First-principles data

HSE06 on r2SCAN geometries run on non-crystalline Ga-Zn oxide of metal composition Ga:Zn = 1:1, O atom (bonded to 4 Zn; 3.66 Å from the defect) at interstitial H (charge -1; as H on metal; nearest metals Ga at 1.6 Å, Zn at 2.2 Å, Ga at 2.5 Å, Zn at 2.9 Å and Zn at 3.0 Å) (remark: such values missed their lab check; a learned potential made the glass; usually not the lowest form at this charge) finished: ¹⁷O quadrupole coupling constant (C_Q) = 2.91 MHz
HSE06 on r2SCAN geometries run on non-crystalline Ga-Zn oxide of metal composition Ga:Zn = 2:1, Ga atom (bonded to 4 O; 2.97 Å from the defect) at an O vacancy holding one H (charge +1; as H on metal; the missing O was bonded to 2 Ga and 1 Zn; nearest metals Ga at 1.7 Å, Zn at 1.8 Å, Ga at 3.0 Å, Zn at 3.3 Å and Ga at 3.5 Å) (remark: such values missed their lab check; a learned potential made the glass) finished: ⁷¹Ga quadrupole coupling C_Q (eQV_zz/h) = 17.9 MHz
RPBE on r2SCAN geometries run on InP (F-43m), recoiling In atom, bonded to 4 P, 144-atom cell at 0 K, kicked about 3° off [-1-1-1], 68° from pointing at a bonded neighbour, on a line that passes 2.2 Å from the P atom 4.4 Å ahead, one trajectory after a recoil of 10.9 eV (remark: not checked against measurements; may be off, as a trajectory didn't conserve energy well) finished: trajectory maximum of E_pot − E_pot(perfect crystal) = 8.12 eV
DD-r2SCAN run on 4H-SiC, Zn-on-Si substitution, Si_h site, net magnetic moment 1 μB when the charge is -1 and 0 μB when it is -2 finished: mass-weighted displacement ΔQ between charge states -1 and -2 = 1.04 amu^½ Å, ΔR_max between charge states -1 and -2 = 0.10 Å